Simulation summary

With r2SCAN+U, we obtain for IrCrLaO6 (P-31c, #163) a rms displacement along one axis at 298 K (La) of 0.087 Å, a rms displacement along one axis at 298 K (Cr) of 0.071 Å, a rms displacement along one axis at 298 K (Ir) of 0.065 Å and a rms displacement along one axis at 298 K (O) of 0.092 Å.
With DFT (r2SCAN), we obtain for Tm2Ru2O7 (Fd-3m) a rms displacement along one axis at 298 K (Tm) of 0.072 Å, a rms displacement along one axis at 298 K (Ru) of 0.051 Å and a rms displacement along one axis at 298 K (O) of 0.071 Å.
With DFT (r2SCAN), we obtain for Cu4SnP10 (R3m) a rms displacement along one axis at 298 K (Cu) of 0.113 Å, a rms displacement along one axis at 298 K (Sn) of 0.101 Å and a rms displacement along one axis at 298 K (P) of 0.079 Å.
With DFT (r2SCAN), we obtain for WSrN3 (C2/m, #12) a rms displacement along one axis at 298 K (Sr) of 0.084 Å, a rms displacement along one axis at 298 K (W) of 0.062 Å and a rms displacement along one axis at 298 K (N) of 0.085 Å.
With DFT (r2SCAN), we obtain for Cu4Al (P213) a rms displacement along one axis at 298 K (Cu) of 0.087 Å and a rms displacement along one axis at 298 K (Al) of 0.077 Å.
Calculations on Al4Bi2BaO12 (I4/m, #87) with DFT (r2SCAN) yield a rms displacement along one axis at 298 K (Ba) of 0.100 Å, a rms displacement along one axis at 298 K (Bi) of 0.056 Å, a rms displacement along one axis at 298 K (Al) of 0.063 Å and a rms displacement along one axis at 298 K (O) of 0.072 Å.
With DFT (r2SCAN), we obtain for PtK2S2 (Immm, #71) a rms displacement along one axis at 298 K (K) of 0.135 Å, a rms displacement along one axis at 298 K (Pt) of 0.091 Å and a rms displacement along one axis at 298 K (S) of 0.107 Å.
Calculations on RhGaF6 (R-3, #148) with DFT (r2SCAN) yield a rms displacement along one axis at 298 K (Ga) of 0.068 Å, a rms displacement along one axis at 298 K (Rh) of 0.063 Å and a rms displacement along one axis at 298 K (F) of 0.093 Å.